- Sn6S5Se [Amm2, #38], at 1 gigapascals: GGA-PBEsol unit-cell parameter a 12.14 Å, unit cell dimension b 4.045 Å, c-axis length 11.22 Å, density ρ 5.736 g cm⁻³, mean NN distance 2.611 Å
- ordered In0.5Ga0.5P [P3m1, #156]: GGA-PBE unit-cell parameter a 4.042 Å, c-axis length 6.676 Å, density ρ 4.334 g cm⁻³, mean NN distance 2.437 Å
- ordered Cd0.25Zn0.75O [Pm, #6], biaxial ε∥ = -3%, (001) plane: GGA-PBE unit-cell parameter a 5.288 Å, unit cell dimension b 3.255 Å, c-axis length 6.089 Å, density ρ 5.902 g cm⁻³, mean NN distance 2.005 Å, minimum distance from Cd to its nearest neighbors 2.175 Å
- C11b moly disilicide, at 12 gigapascals: GGA-PBEsol unit-cell parameter a 3.138 Å, c-axis length 7.720 Å, density ρ 6.646 g cm⁻³, mean NN distance 2.560 Å, minimum distance from Mo to its nearest neighbors 2.561 Å, longest Mo bond length in the first coordination shell 2.580 Å; vs measured: MoSi2 (I4/mmm) at ambient pressure: density 6.2 g/cm³ (ceramic, true density); MoSi2 (MoSi2 type, I4/mmm) at ambient pressure: a = 3.203, c = 7.887 Å
- ordered Ta0.5Nb0.5VN2 [Pm, #6], under uniaxial strain of -1.5% in the [100] direction: GGA-PBE unit-cell parameter a 7.326 Å, unit cell dimension b 2.883 Å, c-axis length 7.463 Å, density ρ 9.156 g cm⁻³, mean NN distance 2.102 Å, minimum distance from V to its nearest neighbors 2.046 Å
- fcc copper: GGA-PBEsol unit-cell parameter a 3.566 Å, density ρ 9.307 g cm⁻³, mean NN distance 2.522 Å, minimum distance from Cu to its nearest neighbors 2.522 Å, longest Cu bond length in the first coordination shell 2.522 Å; vs measured: a = 3.615 Å (fcc, precise measurement), density 8.9 g/cm³ (fcc)
- tin zinc oxide SnZnO2 [R-3m, #166], at 12 gigapascals: GGA-PBEsol unit-cell parameter a 3.106 Å, c-axis length 16.66 Å, density ρ 7.732 g cm⁻³, mean NN distance 2.192 Å, shortest interatomic distance involving Sn 2.454 Å
- zirconium titanium vanadium silicide Zr2TiVSi4 [Pmm2, #25]: r2SCAN meta-GGA unit-cell parameter a 3.618 Å, unit cell dimension b 7.427 Å, c-axis length 4.838 Å, density ρ 5.027 g cm⁻³, mean NN distance 2.569 Å